Computed values

With r2SCAN, we obtain for the (31-43) twin interface in MoP (WC type) a radius of the largest interstitial hole, to the nearest nucleus of 2.18 Å. With r2SCAN, we obtain for the Σ27 (552)[1-10] symmetric tilt grain boundary in CsCl-type IrAl (remark: a lower structure may exist; may depend on the cell's size) a radius of the largest interstitial hole, to the nearest nucleus of 2.13 Å.